| Crystal | Symmetry | Method | Result |
|---|---|---|---|
| La4Pt intermetallic | I4/m | r2SCAN meta-GGA | lattice constant a 9.334 Å; lattice constant c 3.786 Å |
| Ir4Co intermetallic | R-3m | r2SCAN meta-GGA | elastic constant C13 165.3 GPa; elastic constant C33 634.7 GPa; elastic constant C44 169.8 GPa; largest spin moment on one atom 1.959 μB; Poisson's ratio (Hill average) 0.248; longitudinal speed of sound in a polycrystal 5.492 km/s |